Calculated properties

lanthanum yttrium oxide La<sub>4</sub>Y<sub>2</sub>O<sub>9</sub> in Cm, V<sub>O</sub>[0] center (site 9 of 9), 30-atom cell, from the pure elements by DFT-HSE06 -> formation energy 6.23 eV
TlPS<sub>3</sub> in Immm by DFT (LDA) -> computed widest gap near the Fermi level 1.577 eV, computed gap between filled and empty levels 1.577 eV
sodium calcium vanadium oxide NaCaVO<sub>4</sub> in Cmcm, Zr<sub>V</sub> center, 1 in 4 by DFT-HSE06 -> net spin moment of the cell 1 μB
NbSi<sub>2</sub>C<sub>3</sub> (100) surface in Imm2, 9.4 Å film by PET-OMat-S (machine-learned potential) -> surface energy 1.84 J/m²